Simulation summary

Within r2SCAN, oxygen vacancy with 2 incorporated fluorine atoms near the interface of amorphous HfO2 on amorphous InGa3Zn2O8 (distance from interface 2 into the amorphous HfO2: 0.1 Å) (remark: one site in one model; the defect moves or rebonds away from this site; a lower structure may be missing; includes a wider rearrangement of the stack; not checked against measurements) is found to have an interstitial-F binding energy (positive if bound) relative to 2 separate F_i 4.0 Å into amorphous HfO2, Fermi energy at the a-InGa3Zn2O8 VBM of 0.52 eV.